First-principles data

| Compound | Space group | Case | Method | Remark | Result |
|---|---|---|---|---|---|
| hafnium orthosilicate (HfSiO4) | I4_1/amd, tetragonal | pair made of a F dopant on an O site and an Y dopant on a Hf site, ground-state structure at each charge state q | HSEsol | not checked against measurements | relaxation volume in charge state 0 8.3 Å3; formation energy sensitivity to equibiaxial tensile strain in the (001) plane for the defect with charge 0, ∂E_form/∂ε -159 meV/%; dE_f/dε for uniaxial stress ∥ [100] (ε > 0 in tension, q = 0, min. over orientations) -90 meV/%; strain derivative of the defect formation energy for uniaxial stress along [100] (tensile strain positive), charge state 0, maximum over defect orientations -60 meV/% |
| β-gallium(III) oxide | - | pair made of a Ca dopant on a Ga site and a Mg dopant on a Ga site, ground-state structure at each charge state q | DD-r2SCAN | not checked against measurements | relaxation volume in charge state 0 16.0 Å3; formation energy sensitivity to equibiaxial tensile strain in the (001) plane for the defect with charge 0, ∂E_form/∂ε -428 meV/%; ∂E_form/∂ε for [100] uniaxial loading with free lateral relaxation, tensile strain positive, charge 0 -152 meV/% |
| HZO (HfZrO4) | Pc, monoclinic | pair made of a W dopant on a Hf site and a missing O atom, ordered phase of the alloy, minimum-energy defect configuration at each q | hybrid DFT (HSE06) | an unsure charge correction; not checked against measurements | relaxation volume in charge state +4 with the Fermi level at the valence band maximum 1.2 Å3; Ω_rel for q = +4 with EF at the conduction-band minimum 8.2 Å3 |
| monoclinic hafnia | P2_1/c, monoclinic | pair made of a C dopant on an O site and a Nb dopant on a Hf site, ground-state structure at each charge state q | DFT (r2SCAN) | not checked against measurements | relaxation volume in charge state +2 with the Fermi level at the valence band maximum 0.6 Å3; Ω_rel for q = +2 with EF at the conduction-band minimum 2.4 Å3 |